Computed values

Q: What does r2SCAN+rVV10 with HSE06 band edges give for Sb on Te's site in zinc-blende CdTe (F-43m) (remark: further charges may be stable)?
A: The unpaired electron number in the q = 0 state is 1 and the unpaired electron number in the q = -1 state is 0.00.

Q: What does r2SCAN+rVV10 with HSE06 band edges give for a magnesium-site vacancy in AgMg$_2$InSe$_4$ (I$\bar{4}$2m) (remark: further charges may be stable)?
A: The (−1/−2) thermodynamic transition level above the valence band edge is 1.28 eV and the (−1/−2) thermodynamic transition level below the conduction band edge is 0.93 eV.